Formula	Symmetry	Case	Theory	Result	experiment
Ta2NbN3	Imm2	-2.25% uniaxial strain along [010]	GGA-PBEsol	V/N 10.5 Å³/atom	-
MnPtNi6	P4/mmm	-	GGA-PBEsol	V/N 11.2 Å³/atom	-
TiTaVSi6	P2	+1% uniaxial strain along [010]	vdW-DF-cx	DOS within ~0.2 eV of E_F 0.301 states/eV per atom	-
Al5GaN6	P31m	-3% uniaxial strain along [0001]	DFT-LDA	strain-induced change in total energy 9.745 meV per atom; tension-positive uniaxial stress -9.714 GPa	-
CdSnSi2O6	C2/c	-2.4% biaxial strain in the (001) plane	HSE06@PBE	theoretical minimum direct energy gap 4.379 eV	-
Ag3Fe2TaO6	C2/m	-	PBE+U	largest on-site spin moment 3.720 μB	-
LiMo3O4	Cmmm	at 20 GPa	GGA-PBE	V/N 9.1 Å³/atom	-
PbHgS2	R-3m	-	GGA-PBE	lowest ω_opt(Γ) (< 0 if imaginary) 26.69 1/cm	-
Mg3SSe2	P3m1	-1% uniaxial strain along [11-20]	SevenNet-l3i5 (machine-learned potential)	V/N 25.5 Å³/atom	-
zinc-blende AlP	F-43m	-	GGA-PBEsol	ρ_calc 2.355 g/cc; average nearest-neighbor distance 2.368 angstrom; lattice parameter along the a axis 5.468 angstrom; average nearest-neighbor distance at the 4-coordinate Al site 2.368 angstrom	density = 2.4 g/cm³ (cubic, 300 K), a = 5.451 Å (cubic)
Pb2ZrTiO6	P4/mmm	-	r²SCAN	E_f -2.58 eV atom⁻¹	-
Mo5Ag	P2/m	-	MACE-MPA-0 (machine-learned potential)	E_f 0.25 eV atom⁻¹	-
ZrNbCSi	R3m	-	GGA-PBE	V/N 15.2 Å³/atom	-
HfMoN2	P-6m2	at 9 GPa	GGA-PBEsol	DOS within ~0.2 eV of E_F 0.275 states/eV per atom; mean magnitude of the group velocity on the Fermi surface 2.642 10⁵ m/s	-
Ge2PbSiN4	I-4	-	PET-OMAD-S (machine-learned potential)	E_f -0.05 eV atom⁻¹	-
RhCo	R-3m	at 4.5 GPa	DFT-LDA	magnetic moment 0.64 μ_B/atom	-